{"formula": "gas-phase reaction In(allyl)Cl2 → InCl2 + allyl", "xc": "PBE0-D3(BJ)", "shortest In-C distance to the leaving ligand in the reactant [Å]": 2.157, "longest In-C distance to the leaving ligand in the reactant [Å]": 3.854, "total Wiberg-Mayer bond order to the leaving ligand": 0.90, "relaxed force constant of the bond that breaks [N/m]": 177, "Bader charge on the leaving ligand in the reactant [e]": -0.25, "electronic dissociation energy to unrelaxed fragments [kJ/mol]": 246}
{"formula": "the gas-phase reaction InCpCl2 → InCl2 + Cp", "xc": "PBE0-D3(BJ)", "shortest In-C distance to the leaving ligand in the reactant [Å]": 2.307, "longest In-C distance to the leaving ligand in the reactant [Å]": 3.280, "total Wiberg-Mayer bond order to the leaving ligand": 1.02, "Bader charge on the leaving ligand in the reactant [e]": -0.34, "electronic dissociation energy to unrelaxed fragments [kJ/mol]": 247}